crystal & space group & theory & result \\
\hline
tetragonal Sc$_{5}$In$_{2}$Al & I4/mmm & r²SCAN & nearest neighbours (Sc–In) 3.08 Å; nearest neighbours (Sc–Al) 3.13 Å; nearest neighbours (Sc–Sc) 3.13 Å \\
AgSnSe & P21/c & r2SCAN+rVV10 & nearest neighbours (Ag–Se) 2.66 Å; nearest neighbours (Sn–Se) 2.70 Å \\
triclinic Ag$_{2}$Ga$_{4}$Al$_{3}$ & P$\bar{1}$ & r²SCAN & nearest neighbours (Ag–Ga) 2.65 Å; nearest neighbours (Ga–Al) 2.66 Å \\
tetragonal Fe$_{5}$Rh & P4/mmm & r²SCAN & nearest neighbours (Fe–Fe) 2.49 Å; nearest neighbours (Fe–Rh) 2.57 Å \\
LiCrPO4 & P21/m & r2SCAN+U & nearest neighbours (P–O) 1.53 Å; nearest neighbours (Li–O) 1.93 Å; nearest neighbours (Cr–O) 2.03 Å \\
CeAg2Si2 & I4/mmm & r²SCAN & nearest neighbours (Si–Si) 2.33 Å; nearest neighbours (Ag–Si) 2.61 Å; nearest neighbours (Ce–Si) 3.22 Å \\
monoclinic KTl$_{2}$OsBr$_{8}$ & P2/m & r2SCAN+rVV10 & nearest neighbours (Os–Br) 2.46 Å; nearest neighbours (Tl–Br) 3.02 Å; nearest neighbours (K–Br) 3.36 Å \\
C11H14N2O4 & P21 & r2SCAN+rVV10 & nearest neighbours (H–O) 0.98 Å; nearest neighbours (H–N) 1.02 Å; nearest neighbours (C–H) 1.08 Å; nearest neighbours (C–O) 1.22 Å; nearest neighbours (C–N) 1.28 Å; nearest neighbours (C–C) 1.38 Å \\
triclinic C$_{10}$H$_{24}$CuN$_{4}$O$_{14}$ & P$\bar{1}$ & r2SCAN+rVV10 & nearest neighbours (H–O) 0.97 Å; nearest neighbours (N–H) 1.02 Å; nearest neighbours (H–C) 1.09 Å; nearest neighbours (C–O) 1.24 Å; nearest neighbours (Cu–O) 1.95 Å \\
Ba2Pd5Ge4 & Cmce & r²SCAN & nearest neighbours (Pd–Ge) 2.48 Å; nearest neighbours (Ba–Pd) 3.27 Å \\
La2Ga2Se & R-3m & r2SCAN+rVV10 & nearest neighbours (Ga–Ga) 2.52 Å; nearest neighbours (La–Se) 3.08 Å \\
monoclinic Sr$_{3}$AtO$_{7}$ & Cm & r²SCAN & nearest neighbours (At–O) 2.00 Å; nearest neighbours (Sr–O) 2.36 Å \\
hexagonal Cs$_{3}$Mn$_{2}$H$_{9}$ & P6$_{3}$/mmc & r²SCAN & nearest neighbours (Mn–H) 1.70 Å; nearest neighbours (Cs–H) 3.10 Å \\
Rb4Ce3ScTe8 & R-3m & r2SCAN+rVV10 & nearest neighbours (Sc–Te) 3.02 Å; nearest neighbours (Ce–Te) 3.19 Å; nearest neighbours (Rb–Te) 3.59 Å \\
triclinic FrHfCl$_{14}$ & P1 & r2SCAN+rVV10 & nearest neighbours (Cl–Cl) 2.01 Å; nearest neighbours (Hf–Cl) 2.40 Å; nearest neighbours (Fr–Cl) 3.51 Å \\
rhombohedral Ni$_{3}$Pd$_{3}$Se$_{8}$ & R$\bar{3}$m & r²SCAN & nearest neighbours (Ni–Se) 2.29 Å; nearest neighbours (Pd–Se) 2.52 Å \\